First-principles data

crystal  space group  case  theory  remark  result
Sr5Bi3  P6_3/mcm, No. 193  Eu on the Sr site (14-fold site), 1 of 20 replaced  PBEsol  -  energy of substitution -0.06 eV
Hf4BiAsP2  P-6m2, No. 187  (11-20)-oriented surface, 9.3 Å slab  HISS  -  theoretical band gap Eg 0.00 eV
TiPo  P6_3/mmc, No. 194  -  r2SCAN  -  formation enthalpy -0.23 eV atom⁻¹
Ba6Ni2S3O5  C2, No. 5  -  PBEsol  doubtful: the cell and its end members may not have kept one structure  alloy formation enthalpy from the R-3c parent compounds Ba3NiO4 and Ba3NiS4 85.93 meV per atom
La5P4As  -  (001) film, about 11 Å thick ({110} on the underlying cubic axes), with Sc for the outermost La  vdW-DF-cx+U  -  work function Φ 4.47 eV
Zr5NiSb3  P6_3/mcm, No. 193  Sc on the Zr site (8-fold site), 1 of 20 replaced  r2SCAN  -  mean density of states in a window of roughly ±0.4 eV centred on EF 0.631 states/eV per atom
SrAu3Sn3  Pmmn, No. 59  -  HSE06  doubtful: it includes the strain energy of another functional's geometry  formation enthalpy -0.42 eV atom⁻¹
SrMg2AuGa  I4mm, No. 107  (100)-oriented surface, 8.9 Å slab  PET-OMAD-S (machine-learned potential)  -  γ_surf 0.78 J/m²
Zn5S2SeTe2  Cm, No. 8  I on the S site (site 1 of 2), 1 of 6 replaced  r²SCAN+D4+SOC  doubtful: it includes the strain energy of another functional's geometry  energy of substitution 2.42 eV
Ir8Al  I4/mmm  -  PET-OMat-S (machine-learned potential)  -  formation enthalpy -0.13 eV atom⁻¹
KCrSeTe  R3m, No. 160  (11-20)-oriented surface, 3.9 Å slab  r²SCAN+rVV10  -  net magnetic moment μ 0.75 Bohr magnetons per atom
AgSeF5  Cc, No. 9  -  SCAN0  -  theoretical maximum gap around the Fermi energy 5.854 eV; theoretical energy separation between the highest filled and lowest empty states 5.854 eV